First-principles data

Q: What does PBE+D3 give for Pb [Fm-3m]?
A: The orientation-averaged shear modulus G is 12.9 GPa, the E (polycrystalline average) is 35.3 GPa, the effective isotropic Poisson ratio is 0.370, the single-crystal elastic constant C11 is 53.8 GPa, the single-crystal elastic constant C12 is 40.9 GPa and the single-crystal elastic constant C13 is 40.9 GPa.
Experiment gives it a shear modulus of 5.5 GPa (typical value), a Young's modulus of 16 GPa, a Poisson's ratio of 0.45 (fcc), a C11 of 49.7 GPa (fcc, 298 K) and a C12 of 42.3 GPa (fcc, 298 K).